Calculated properties

Compound	System	Functional	Remark	¹⁷O quadrupolar coupling constant C_Q [MHz]
non-crystalline In-Ga oxide of metal composition In:Ga = 1:2	O atom (bonded to 2 In and 2 Ga; 2.73 Å from the defect) at an O vacancy (charge +2; the missing O was bonded to 2 In and 1 Ga; nearest metals In at 2.2 Å, In at 2.3 Å, Ga at 2.8 Å, Ga at 3.3 Å and Ga at 3.5 Å)	LAK on r2SCAN geometries	such values missed their lab check; a learned potential made the glass; includes a lasting rearrangement of the glass; the sign means little, as η is near 1	3.87
non-crystalline Ga-Zn oxide of metal composition Ga:Zn = 2:1	O atom (bonded to 3 Ga at 1.83 to 1.91 Å), pristine structure from quench run 7	LAK on r2SCAN geometries	such values missed their lab check; a learned potential made the glass	5.39